With r2SCAN, we obtain for the (01-12) surface of CaNi3GeO8 (space group R-3m) a surface energy per unit area of 0.8 J/m².

Calculations on triclinic iron hafnium selenide (Fe₂HfSe₄) (space group #2) with r2SCAN+rVV10 yield a volumetric mass density of 6.25 g/cm³, a signed distance to the hull of all other phases (positive above) of 16 meV atom⁻¹ and a cohesive energy (E_coh) of 4.77 eV atom⁻¹.